gas-phase reaction WCl2(OiPr)4 → WCl(OiPr)4 + Cl; PBE0-D3(BJ); W-L bond length in the reactant (L = leaving ligand, bound through Cl): 2.416 Å; Σ(Wiberg-Mayer bond orders) to the leaving ligand: 0.63; relaxed force constant of the bond that breaks: 138 N/m; Σq_Bader over the atoms of the leaving ligand, reactant state: -0.63 e; electronic dissociation energy to unrelaxed fragments: 426 kJ mol⁻¹
the gas-phase reaction WCl3(NH2)3 → WCl2(NH2)3 + Cl; PBE0-D3(BJ); W-L bond length in the reactant (L = leaving ligand, bound through Cl): 2.350 Å; Σ(Wiberg-Mayer bond orders) to the leaving ligand: 0.74; relaxed force constant of the bond that breaks: 177 N/m; Σq_Bader over the atoms of the leaving ligand, reactant state: -0.57 e; electronic dissociation energy to unrelaxed fragments: 400 kJ mol⁻¹